[DD-r²SCAN] wurtzite aluminium nitride, vanadium-on-aluminum substitution, ground-state structure at each charge state q (remark: not checked against measurements): lowest principal value of the defect elastic dipole, q = +2, Fermi energy at the valence-band maximum (expansion positive) = -4.6 eV, P2 (principal elastic dipole components ordered P1 ≤ P2 ≤ P3, positive = expansive), q = +2, EF = E_VBM = -4.6 eV, most positive principal value of the elastic dipole tensor for charge state +2, Fermi level pinned at the VBM (positive for an expansive defect) = 11.6 eV
[HSE] 4H-carborundum in P63mc, No. 186, complex formed by the carbon self-interstitial and fluorine at an interstitial site, ground-state structure at each charge state q (remark: not checked against measurements): lowest principal value of the defect elastic dipole, q = -3, Fermi energy at the valence-band maximum (expansion positive) = 13.5 eV, P2 (principal elastic dipole components ordered P1 ≤ P2 ≤ P3, positive = expansive), q = -3, EF = E_VBM = 30.1 eV, most positive principal value of the elastic dipole tensor for charge state -3, Fermi level pinned at the VBM (positive for an expansive defect) = 44.6 eV
[r²SCAN] sapphire (aluminum(III) oxide), carbon at an interstitial site, ground-state structure at each charge state q (remark: not checked against measurements): lowest principal elastic dipole moment at charge 0 (positive sign: defect expands the lattice) = 13.5 eV, middle principal value of the elastic dipole tensor Pij at q = 0 (positive = expands the crystal) = 15.7 eV, highest principal component of the elastic dipole tensor, P_max (charge state 0, positive for expansion of the host) = 27.9 eV